Calculated properties

Al8P3As5 (space group Pm), -3.6% uniaxial strain along [001]
functional: MS2
mean electron effective mass: 0.32 electron masses

AlSn (space group P-6m2, #187), ε_[0001] = -4.5%, uniaxial
functional: PBE
remark: without LO-TO splitting
highest zone-center phonon frequency: 230 cm⁻¹

InS (space group P-6m2, #187), keeping the InSe lattice
functional: r2SCAN+rVV10
lowest optical phonon at the zone centre (negative if imaginary): 13.28 cm⁻¹

Li6F5Br (space group P2/m, #10), pressure: 6 GPa
functional: LDA
remark: doubtful
hole mass (harmonic mean over directions): 0.540 m_e

Ba2AlTaO6 (space group P4/mmm, #123)
functional: PBEsol
remark: doubtful: it includes the strain energy of another functional's geometry
formation energy: -3.29 eV per atom

CuSnO2 (space group P4mm, #99)
functional: SevenNet-l3i5 (machine-learned potential)
remark: doubtful: it includes the strain energy of another functional's geometry
formation energy: -0.85 eV per atom

ordered Si0.125Ge0.875 (space group P-43m, #215), (001)-plane biaxial strain: -1%
functional: MS2
energy relative to the unstrained cell: 2.199 meV/atom
mean in-plane stress, positive in tension: -1.492 GPa

Ca3ZnCrO6 (space group R-3c, #167)
functional: PBE+U
lattice constant a: 9.252 Å
lattice constant c: 10.71 Å